Computed values

r2SCAN gives orthorhombic AlYS₃ in Pnma, No. 62 a valence-band separation Ev1 − Ev2 of 0.05 eV.
r2SCAN predicts that orthorhombic NdLiGeO₄ in Pbcn, No. 60 has a valence-band separation Ev1 − Ev2 of 0.00 eV.
r2SCAN predicts that monoclinic InCaLiN₂ in P2₁/c, No. 14 has a valence-band separation Ev1 − Ev2 of 0.00 eV.
r2SCAN gives orthorhombic UKO₃Br in Cmcm, No. 63 a valence-band separation Ev1 − Ev2 of 0.23 eV.
r2SCAN gives monoclinic TiZrCa₂N₄ in P2/m, No. 10 a valence-band separation Ev1 − Ev2 of 0.01 eV.
r2SCAN+rVV10 gives Rb2NaAlAs2 in Ibam a valence-band separation Ev1 − Ev2 of 0.19 eV.
r2SCAN gives orthorhombic AlSrRbF₆ in Imma, No. 74 a valence-band separation Ev1 − Ev2 of 0.00 eV.
r2SCAN gives tetragonal Al₂CuAgSe₄ in I4̄2m, No. 121 a valence-band separation Ev1 − Ev2 of 0.00 eV.